{"compound": "MnCuP4", "space_group": "P2/m, #10", "method": "DFT-r2SCAN", "mean distance d_avg of the 6 nearest atoms from the Cu site [angstrom]": 2.378}